| Crystal | Symmetry | Functional | Result |
|---|---|---|---|
| Cs2ReClF6 | C2/m | r²SCAN | dNN(Re–F) 1.87 Å; dNN(Cs–F) 3.21 Å; dNN(Cs–Cl) 3.53 Å |
| GaBi | P21/m | r2SCAN+rVV10 | heat of formation 0.13 eV per atom |
| rhombohedral silver(I) hexafluorophosphate | #148 | r²SCAN | bulk-to-shear modulus ratio 2.69; longitudinal elastic wave velocity (vl) 2.69 km s⁻¹; transverse elastic wave velocity vt 1.34 km s⁻¹; Debye velocity 1.51 km s⁻¹; Debye temperature θD 192 K; minimum lattice thermal conductivity κ_min 0.55 W/(m K) |
| InS | Immm | r2SCAN+rVV10 | S NQCC (absolute value) 5.57 MHz; S NQR frequency ν_NQR (highest line) 2.87 MHz |
| α-sodium ferrite | #166 | r2SCAN+U shifted to the HSE06 gap | ordinary-ray index of refraction at a wavelength of 589 nm 2.14; index of refraction for c-polarized light (589 nm) 1.91 |
| rhombohedral Co3La4 | #166 | r²SCAN | average Bader volume of La 25.2 Å^3; average Bader volume of Co 24.9 Å^3 |
| orthorhombic BeN6O14 | #43 | r2SCAN+rVV10 | electron effective mass mn* (density of states) 18 m₀; conduction band effective density of states Nc at 300 K 2e+21 cm^-3; energy offset of the second conduction band from the first 0.00 eV; hole density-of-states effective mass 30 m₀; Nv at 300 K 4.2e+21 cm^-3; energy separation ΔE to the next valence band 0.00 eV |
| orthorhombic InZr3N | #63 | r²SCAN | PDOS(EF) of zirconium 4d orbitals per eV per atom of Zr 0.68; PDOS(EF) of indium 5s orbitals per eV per atom of In 0.015; PDOS(EF) of indium 5p orbitals per eV per atom of In 0.19; PDOS(EF) of nitrogen 2p orbitals per eV per atom of N 0.040 |